DFT results

HfTiV2O8 (Imm2) was studied in LDA, where its V/N equals 10.3 Å^3/atom.
Within MACE-MPA-0 (machine-learned potential), HgZnSiSe2S2 (P-4) (biaxially strained by +3% in the (110) plane) is found to have a V/N of 25.7 Å^3/atom.
Hf6CN5 (P-3m1) was studied in PET-OMat-S (machine-learned potential), where its V/N equals 11.8 Å^3/atom.
Within GFN1-xTB (tight binding), ordered Ge0.4Si0.6 (R-3m) is found to have a V/N of 22.8 Å^3/atom.
CuPt-ordered InP0.5As0.5 (R3m) ([0001] axis strained uniaxially by +0.5%) was studied in PET-MAD-S 1.6+D3(BJ) (machine-learned potential), where its V/N equals 26.7 Å^3/atom.
TaW3S2Se6 (Pm) was studied in PBE+D3(BJ), where its V/N equals 19.5 Å^3/atom.
Co5Cu (P-3m1) (biaxially strained by -1.6% in the (0001) plane) was studied in PBE, where its V/N equals 10.8 Å^3/atom.
Pb2MgSe2Te (P-3m1) ([0001] axis strained uniaxially by +2.4%) was studied in PBEsol, where its V/N equals 27.5 Å^3/atom.